DFT results

Within r2SCAN+U, Ge3MoF9 [#9] is found to have a shear modulus of 5.2 GPa, a modulus of elasticity of 13.6 GPa, a Poisson's ratio (μ) of 0.31, a crystallographic density Dx of 3.60 g/cc, a modulus of hydrostatic compression of 10.3 GPa and an A^U of 6.9.
Within r2SCAN meta-GGA, Ba6Ag5Sn [#71] is found to have an elastic tensor component C11 of 41.5 GPa, an elastic tensor component C12 of 17.5 GPa, an elastic tensor component C13 of 15.2 GPa, an elastic tensor component C22 of 42.4 GPa, an elastic tensor component C23 of 16.3 GPa and an elastic tensor component C33 of 44.0 GPa.